transition-state theory on rev-vdW-DF2 with r²SCAN+rVV10's prefactor predicts that an isolated Ag adatom on a 1T-ZrS2 monolayer (remark: the same calculation in r2SCAN+rVV10 missed its lab check on barriers) has a surface-diffusion hop rate per path, lowest-barrier direction, 25 °C of 4.2e+09 s⁻¹, a surface-diffusion hop rate per path, lowest-barrier direction, 100 °C of 1.4e+10 s⁻¹ and a surface-diffusion hop rate per path, lowest-barrier direction, 250 °C of 5.8e+10 s⁻¹. transition-state theory on r²SCAN+rVV10 predicts that an isolated Mo adatom on strained Al(111) (in-plane εxx = εyy = −1.5%) (remark: not checked against measurements; a lower site may have been missed; functionals disagree on its spin; only a scale, as the barrier is under 3 kT) has a surface-diffusion hop rate per path, lowest-barrier direction, 100 °C of 1.7e+11 s⁻¹, a surface-diffusion hop rate per path, lowest-barrier direction, 250 °C of 4e+11 s⁻¹ and a surface-diffusion hop rate per path, lowest-barrier direction, 400 °C of 6.4e+11 s⁻¹. transition-state theory on r²SCAN+rVV10 predicts that a Cr monomer on bare GaN(10-10) (remark: this method missed its lab check on barriers; a lower site may have been missed; the adatom is metastable, as it's lower once it enters or rearranges the surface; assumes that the spin changes freely along the path; the prefactor is assumed, and may be tenfold off) has a surface-diffusion hop rate per path, lowest-barrier direction, 25 °C of 2.8e+06 s⁻¹, a surface-diffusion hop rate per path, lowest-barrier direction, 100 °C of 5.6e+07 s⁻¹, a surface-diffusion hop rate per path, lowest-barrier direction, 250 °C of 1.7e+09 s⁻¹ and a surface-diffusion hop rate per path, lowest-barrier direction, 400 °C of 1.2e+10 s⁻¹. transition-state theory on r²SCAN+rVV10 predicts that a Fe adatom on Ir(100) (remark: this method missed its lab check on barriers) has a surface-diffusion hop rate per path, lowest-barrier direction, 25 °C of 2e-06 s⁻¹, a surface-diffusion hop rate per path, lowest-barrier direction, 100 °C of 0.0098 s⁻¹, a surface-diffusion hop rate per path, lowest-barrier direction, 250 °C of 160 s⁻¹ and a surface-diffusion hop rate per path, lowest-barrier direction, 400 °C of 33000 s⁻¹. transition-state theory on RPBE with r²SCAN+rVV10's prefactor gives a single C adatom on Nb(100) (remark: the same calculation in r2SCAN+rVV10 missed its lab check on barriers) a surface-diffusion hop rate per path, lowest-barrier direction, 25 °C of 2.3e-18 s⁻¹, a surface-diffusion hop rate per path, lowest-barrier direction, 100 °C of 3.4e-12 s⁻¹, a surface-diffusion hop rate per path, lowest-barrier direction, 250 °C of 3.8e-05 s⁻¹ and a surface-diffusion hop rate per path, lowest-barrier direction, 400 °C of 0.31 s⁻¹. transition-state theory on r²SCAN+rVV10 gives an isolated O adatom on a 1T-PtSe2 monolayer (remark: this method missed its lab check on barriers; the prefactor is assumed, and may be tenfold off) a surface-diffusion hop rate per path, lowest-barrier direction, 25 °C of 1.3e-09 s⁻¹, a surface-diffusion hop rate per path, lowest-barrier direction, 100 °C of 3.7e-05 s⁻¹, a surface-diffusion hop rate per path, lowest-barrier direction, 250 °C of 4.8 s⁻¹ and a surface-diffusion hop rate per path, lowest-barrier direction, 400 °C of 3500 s⁻¹. transition-state theory on RPBE with r²SCAN+rVV10's prefactor predicts that an isolated W adatom on Ta(110) with 25% Pt in the top layer (remark: not checked against measurements; the added element's arrangement is assumed) has a surface-diffusion hop rate per path, lowest-barrier direction, 25 °C of 3.5e-14 s⁻¹, a surface-diffusion hop rate per path, lowest-barrier direction, 100 °C of 6.1e-09 s⁻¹, a surface-diffusion hop rate per path, lowest-barrier direction, 250 °C of 0.0057 s⁻¹ and a surface-diffusion hop rate per path, lowest-barrier direction, 400 °C of 12 s⁻¹. transition-state theory on PBEsol with r²SCAN+rVV10's prefactor gives one cobalt adatom on a 1×1 commensurate iridium overlayer two atomic layers thick on Ru(0001) (remark: not checked against measurements; the added element's arrangement is assumed) a surface-diffusion hop rate per path, lowest-barrier direction, 25 °C of 1.2e+07 s⁻¹, a surface-diffusion hop rate per path, lowest-barrier direction, 100 °C of 1.4e+08 s⁻¹, a surface-diffusion hop rate per path, lowest-barrier direction, 250 °C of 2.3e+09 s⁻¹ and a surface-diffusion hop rate per path, lowest-barrier direction, 400 °C of 1.1e+10 s⁻¹. transition-state theory on r²SCAN+rVV10 with PBEsol's prefactor gives a single Al adatom on Ti(0001) under 1.5% of biaxial tension (remark: not checked against measurements; only a scale, as the barrier is under 3 kT) a surface-diffusion hop rate per path, lowest-barrier direction, 25 °C of 3.4e+12 s⁻¹, a surface-diffusion hop rate per path, lowest-barrier direction, 100 °C of 3.6e+12 s⁻¹, a surface-diffusion hop rate per path, lowest-barrier direction, 250 °C of 3.8e+12 s⁻¹ and a surface-diffusion hop rate per path, lowest-barrier direction, 400 °C of 3.9e+12 s⁻¹. transition-state theory on RPBE with rev-vdW-DF2's prefactor predicts that a single Zn adatom on bare β-Mo2N(001) (remark: the same calculation in r2SCAN+rVV10 missed its lab check on barriers) has a surface-diffusion hop rate per path, lowest-barrier direction, 25 °C of 570000 s⁻¹, a surface-diffusion hop rate per path, lowest-barrier direction, 100 °C of 1.9e+07 s⁻¹, a surface-diffusion hop rate per path, lowest-barrier direction, 250 °C of 1e+09 s⁻¹ and a surface-diffusion hop rate per path, lowest-barrier direction, 400 °C of 9.7e+09 s⁻¹. transition-state theory on RPBE gives a Rh adatom on Fe(100) (remark: the same calculation in r2SCAN+rVV10 missed its lab check on barriers) a surface-diffusion hop rate per path, lowest-barrier direction, 25 °C of 1.5e-08 s⁻¹, a surface-diffusion hop rate per path, lowest-barrier direction, 100 °C of 0.00018 s⁻¹, a surface-diffusion hop rate per path, lowest-barrier direction, 250 °C of 8.2 s⁻¹ and a surface-diffusion hop rate per path, lowest-barrier direction, 400 °C of 3100 s⁻¹. transition-state theory on r²SCAN+rVV10 predicts that an isolated Mn adatom on strained Au(111) (in-plane εxx = εyy = −1.5%) (remark: not checked against measurements; only a scale, as the barrier is under 3 kT) has a surface-diffusion hop rate per path, lowest-barrier direction, 25 °C of 1.4e+11 s⁻¹, a surface-diffusion hop rate per path, lowest-barrier direction, 100 °C of 2.5e+11 s⁻¹, a surface-diffusion hop rate per path, lowest-barrier direction, 250 °C of 4.7e+11 s⁻¹ and a surface-diffusion hop rate per path, lowest-barrier direction, 400 °C of 6.7e+11 s⁻¹. transition-state theory on PBEsol gives a single S adatom on monolayer MoTe2 (remark: the same calculation in r2SCAN+rVV10 missed its lab check on barriers; the prefactor is assumed, and may be tenfold off) a surface-diffusion hop rate per path, lowest-barrier direction, 25 °C of 1.3e-05 s⁻¹, a surface-diffusion hop rate per path, lowest-barrier direction, 100 °C of 0.058 s⁻¹, a surface-diffusion hop rate per path, lowest-barrier direction, 250 °C of 910 s⁻¹ and a surface-diffusion hop rate per path, lowest-barrier direction, 400 °C of 210000 s⁻¹. transition-state theory on r²SCAN+rVV10 gives an isolated W adatom on Mo(110) with 25% Pt in the top layer (remark: not checked against measurements; the added element's arrangement is assumed) a surface-diffusion hop rate per path, lowest-barrier direction, 25 °C of 1.4e-08 s⁻¹, a surface-diffusion hop rate per path, lowest-barrier direction, 100 °C of 0.00016 s⁻¹, a surface-diffusion hop rate per path, lowest-barrier direction, 250 °C of 6.7 s⁻¹ and a surface-diffusion hop rate per path, lowest-barrier direction, 400 °C of 2400 s⁻¹. transition-state theory on PBEsol gives a single F adatom on bare InAs(110) (remark: the same calculation in r2SCAN+rVV10 missed its lab check on barriers; the search for paths was incomplete; the prefactor is assumed, and may be tenfold off) a surface-diffusion hop rate per path, lowest-barrier direction, 25 °C of 1.1e+09 s⁻¹, a surface-diffusion hop rate per path, lowest-barrier direction, 100 °C of 7.8e+09 s⁻¹, a surface-diffusion hop rate per path, lowest-barrier direction, 250 °C of 7.9e+10 s⁻¹ and a surface-diffusion hop rate per path, lowest-barrier direction, 400 °C of 3.1e+11 s⁻¹. transition-state theory on r²SCAN+rVV10 gives a single magnesium adatom on the hydrogen-terminated (111) surface of silicon (one hydrogen atom per top-layer atom) (remark: this method missed its lab check on barriers; the prefactor is assumed, and may be tenfold off; only a scale, as the barrier is under 3 kT) a surface-diffusion hop rate per path, lowest-barrier direction, 25 °C of 4.4e+12 s⁻¹, a surface-diffusion hop rate per path, lowest-barrier direction, 100 °C of 5.9e+12 s⁻¹, a surface-diffusion hop rate per path, lowest-barrier direction, 250 °C of 8.9e+12 s⁻¹ and a surface-diffusion hop rate per path, lowest-barrier direction, 400 °C of 1.2e+13 s⁻¹. transition-state theory on rev-vdW-DF2 gives a single O adatom on bare RuAl(110) (remark: the same calculation in r2SCAN+rVV10 missed its lab check on barriers) a surface-diffusion hop rate per path, lowest-barrier direction, 25 °C of 33 s⁻¹, a surface-diffusion hop rate per path, lowest-barrier direction, 100 °C of 6500 s⁻¹, a surface-diffusion hop rate per path, lowest-barrier direction, 250 °C of 2.7e+06 s⁻¹ and a surface-diffusion hop rate per path, lowest-barrier direction, 400 °C of 7.8e+07 s⁻¹. transition-state theory on PBEsol with r²SCAN+rVV10's prefactor predicts that an isolated H atom on a single WS2 layer (remark: the same calculation in r2SCAN+rVV10 missed its lab check on barriers) has a surface-diffusion hop rate per path, lowest-barrier direction, 25 °C of 8e+10 s⁻¹, a surface-diffusion hop rate per path, lowest-barrier direction, 100 °C of 2.4e+11 s⁻¹, a surface-diffusion hop rate per path, lowest-barrier direction, 250 °C of 9.3e+11 s⁻¹ and a surface-diffusion hop rate per path, lowest-barrier direction, 400 °C of 2.1e+12 s⁻¹. transition-state theory on PBEsol gives a F adatom on W(100) (remark: the same calculation in r2SCAN+rVV10 missed its lab check on barriers; the prefactor is assumed, and may be tenfold off; only a scale, as the barrier is under 3 kT) a surface-diffusion hop rate per path, lowest-barrier direction, 250 °C of 5.8e+11 s⁻¹ and a surface-diffusion hop rate per path, lowest-barrier direction, 400 °C of 1.4e+12 s⁻¹. transition-state theory on RPBE with PBEsol's prefactor gives a Nb adatom on Zr(0001) (remark: the same calculation in r2SCAN+rVV10 missed its lab check on barriers; the slab's magnetism may be an artefact; only a scale, as the barrier is under 3 kT) a surface-diffusion hop rate per path, lowest-barrier direction, 250 °C of 9.4e+10 s⁻¹ and a surface-diffusion hop rate per path, lowest-barrier direction, 400 °C of 1.6e+11 s⁻¹. transition-state theory on RPBE with r²SCAN+rVV10's prefactor gives a F adatom on Ag(110) (remark: the same calculation in r2SCAN+rVV10 missed its lab check on barriers) a surface-diffusion hop rate per path, lowest-barrier direction, 25 °C of 2.7e+10 s⁻¹, a surface-diffusion hop rate per path, lowest-barrier direction, 100 °C of 7.7e+10 s⁻¹ and a surface-diffusion hop rate per path, lowest-barrier direction, 250 °C of 2.5e+11 s⁻¹. transition-state theory on PBEsol gives a single Fe adatom on Pd(111) (remark: the same calculation in r2SCAN+rVV10 missed its lab check on barriers; only a scale, as the barrier is under 3 kT) a surface-diffusion hop rate per path, lowest-barrier direction, 400 °C of 1.9e+11 s⁻¹. transition-state theory on rev-vdW-DF2 with r²SCAN+rVV10's prefactor predicts that an isolated Pt adatom on a 1T-PtS2 monolayer (remark: the same calculation in r2SCAN+rVV10 missed its lab check on barriers; only a scale, as the barrier is under 3 kT) has a surface-diffusion hop rate per path, lowest-barrier direction, 400 °C of 1.8e+11 s⁻¹. transition-state theory on RPBE with r²SCAN+rVV10's prefactor gives a single Nb adatom on bare NiAl(110) (remark: the same calculation in r2SCAN+rVV10 missed its lab check on barriers) a surface-diffusion hop rate per path, lowest-barrier direction, 25 °C of 6200 s⁻¹, a surface-diffusion hop rate per path, lowest-barrier direction, 100 °C of 470000 s⁻¹, a surface-diffusion hop rate per path, lowest-barrier direction, 250 °C of 6.6e+07 s⁻¹ and a surface-diffusion hop rate per path, lowest-barrier direction, 400 °C of 1e+09 s⁻¹. transition-state theory on PBEsol with r²SCAN+rVV10's prefactor gives a single Ta adatom on Cu(100) under 1.5% of biaxial tension (remark: not checked against measurements; functionals disagree on its spin) a surface-diffusion hop rate per path, lowest-barrier direction, 25 °C of 0.045 s⁻¹, a surface-diffusion hop rate per path, lowest-barrier direction, 100 °C of 26 s⁻¹, a surface-diffusion hop rate per path, lowest-barrier direction, 250 °C of 35000 s⁻¹ and a surface-diffusion hop rate per path, lowest-barrier direction, 400 °C of 1.9e+06 s⁻¹. transition-state theory on PBEsol gives a Zr adatom on Hf(0001) (remark: the same calculation in r2SCAN+rVV10 missed its lab check on barriers; only a scale, as the barrier is under 3 kT) a surface-diffusion hop rate per path, lowest-barrier direction, 25 °C of 2.8e+11 s⁻¹, a surface-diffusion hop rate per path, lowest-barrier direction, 100 °C of 3.9e+11 s⁻¹, a surface-diffusion hop rate per path, lowest-barrier direction, 250 °C of 5.6e+11 s⁻¹ and a surface-diffusion hop rate per path, lowest-barrier direction, 400 °C of 6.9e+11 s⁻¹. transition-state theory on r²SCAN+rVV10 gives an individual Pd adatom on the TiN(111) slab whose next-layer N sites are saturated with adsorbed NH (remark: this method missed its lab check on barriers; an idealized termination; only a scale, as the barrier is under 3 kT) a surface-diffusion hop rate per path, lowest-barrier direction, 100 °C of 5.7e+10 s⁻¹, a surface-diffusion hop rate per path, lowest-barrier direction, 250 °C of 1.2e+11 s⁻¹ and a surface-diffusion hop rate per path, lowest-barrier direction, 400 °C of 1.8e+11 s⁻¹. transition-state theory on PBEsol with r²SCAN+rVV10's prefactor gives a Ge adatom on Re(0001) (remark: the same calculation in r2SCAN+rVV10 missed its lab check on barriers; only a scale, as the barrier is under 3 kT) a surface-diffusion hop rate per path, lowest-barrier direction, 400 °C of 1.3e+11 s⁻¹. transition-state theory on r²SCAN+rVV10 with PBEsol's prefactor gives a single Zn adatom on Rh(110) (remark: this method missed its lab check on barriers; the slab's magnetism may be an artefact) a surface-diffusion hop rate per path, lowest-barrier direction, 25 °C of 9.4e+06 s⁻¹, a surface-diffusion hop rate per path, lowest-barrier direction, 100 °C of 1.1e+08 s⁻¹, a surface-diffusion hop rate per path, lowest-barrier direction, 250 °C of 1.9e+09 s⁻¹ and a surface-diffusion hop rate per path, lowest-barrier direction, 400 °C of 9.1e+09 s⁻¹. transition-state theory on PBEsol with r²SCAN+rVV10's prefactor gives a single Co adatom on one layer of pseudomorphic Cu on Pt(111) (remark: not checked against measurements; it's partly embedded in the top layer; the added element's arrangement is assumed) a surface-diffusion hop rate per path, lowest-barrier direction, 25 °C of 6e+08 s⁻¹, a surface-diffusion hop rate per path, lowest-barrier direction, 100 °C of 3.6e+09 s⁻¹, a surface-diffusion hop rate per path, lowest-barrier direction, 250 °C of 2.8e+10 s⁻¹ and a surface-diffusion hop rate per path, lowest-barrier direction, 400 °C of 8.6e+10 s⁻¹. transition-state theory on HSE06//r²SCAN+rVV10 with r²SCAN+rVV10's prefactor gives isolated Si adatom on an h-BN monolayer (remark: the same calculation in r2SCAN+rVV10 missed its lab check on barriers) a surface-diffusion hop rate per path, lowest-barrier direction, 25 °C of 2.1e+06 s⁻¹, a surface-diffusion hop rate per path, lowest-barrier direction, 100 °C of 4.8e+07 s⁻¹, a surface-diffusion hop rate per path, lowest-barrier direction, 250 °C of 1.7e+09 s⁻¹ and a surface-diffusion hop rate per path, lowest-barrier direction, 400 °C of 1.3e+10 s⁻¹. transition-state theory on r²SCAN+rVV10 predicts that a Ga monomer on bare MgO(100) (remark: this method missed its lab check on barriers; only a scale, as the barrier is under 3 kT) has a surface-diffusion hop rate per path, lowest-barrier direction, 250 °C of 1e+11 s⁻¹ and a surface-diffusion hop rate per path, lowest-barrier direction, 400 °C of 1.8e+11 s⁻¹.